{"formula": "Zr2NiSi3", "sg": "Fmmm", "case": "neutral Ni-on-Si antisite (site 2 of 2), 24-atom cell", "xc": "GGA-PBEsol", "density of states within about 0.4 eV of the Fermi level [states/eV per atom]": 0.438}
{"formula": "TaNbW2", "sg": "F-43m", "xc": "optB88-vdW", "density of states within about 0.4 eV of the Fermi level [states/eV per atom]": 0.726}
{"formula": "CuGeAsTe", "sg": "R3m", "case": "Sn substituting for As, 1 in 7", "xc": "LDA", "density of states within about 0.4 eV of the Fermi level [states/eV per atom]": 0.275}
{"formula": "ZrTiSe4", "sg": "P2/m", "xc": "HISS", "density of states within about 0.4 eV of the Fermi level [states/eV per atom]": 0.018}
{"formula": "body-centered cubic elemental tantalum", "xc": "GGA-PBEsol", "density of states within about 0.4 eV of the Fermi level [states/eV per atom]": 1.275}
{"formula": "HfTi2Ru2NiGa2Al", "sg": "Amm2", "xc": "GGA-PBEsol", "density of states within about 0.4 eV of the Fermi level [states/eV per atom]": 0.614, "energy of mixing from Ti3Ru2NiGa2Al and Hf3Ru2NiGa2Al in the Amm2 structure [meV/atom]": 13.27}
{"formula": "SrPt4B", "sg": "P6/mmm", "case": "neutral Pt vacancy (6-fold site), 36-atom cell", "xc": "MS1", "density of states within about 0.4 eV of the Fermi level [states/eV per atom]": 0.484}
{"formula": "AuCu2Sn3", "sg": "R-3c", "case": "neutral v_Cu defect, supercell size: 24 atoms", "xc": "r2SCAN+SOC", "density of states within about 0.4 eV of the Fermi level [states/eV per atom]": 0.339}
{"formula": "MoCo5", "sg": "P-62m", "case": "Pt_Co defect (next to 9 Co and 3 Mo), substitution level 1/30", "xc": "GGA-PBEsol", "density of states within about 0.4 eV of the Fermi level [states/eV per atom]": 1.197, "spin polarisation near the Fermi level [%]": -15.00, "largest spin moment on one atom [μB]": 0.947}
{"formula": "Ru7IrSi8", "sg": "Fmmm", "case": "neutral Ir-on-Si antisite (next to 1 Ir, 7 Ru and 6 Si), 32-atom cell", "xc": "HSE06", "remark": "doubtful", "density of states within about 0.4 eV of the Fermi level [states/eV per atom]": 0.230}
{"formula": "Hf3V2Se9Te", "sg": "P3m1", "xc": "r2SCAN+D3(BJ)", "density of states within about 0.4 eV of the Fermi level [states/eV per atom]": 0.330, "spin polarisation near the Fermi level [%]": 69.10, "largest spin moment on one atom [μB]": 1.568}
{"formula": "Ni3InSnSe2", "sg": "R-3m", "xc": "optB88-vdW", "density of states within about 0.4 eV of the Fermi level [states/eV per atom]": 0.553}
{"formula": "CaRu2BSn2", "sg": "P4/mmm", "xc": "HSE06", "density of states within about 0.4 eV of the Fermi level [states/eV per atom]": 0.223}
{"formula": "Fr2CuF6", "sg": "Fm-3m", "case": "neutral H interstitial, 36-atom cell", "xc": "r²SCAN", "remark": "doubtful: the cells may differ in a second way, such as a distortion that only some of them made, so their differences needn't come from the stated change", "density of states within about 0.4 eV of the Fermi level [states/eV per atom]": 0.262}
{"formula": "AgCuZn2", "sg": "I-4m2", "case": "neutral Cu_Ag defect, supercell size: 36 atoms", "xc": "LDA", "density of states within about 0.4 eV of the Fermi level [states/eV per atom]": 0.214}
{"formula": "Hf3Cu2Zn3", "sg": "P-62m", "case": "neutral Xe_i defect, supercell size: 24 atoms", "xc": "OFR2", "density of states within about 0.4 eV of the Fermi level [states/eV per atom]": 0.591}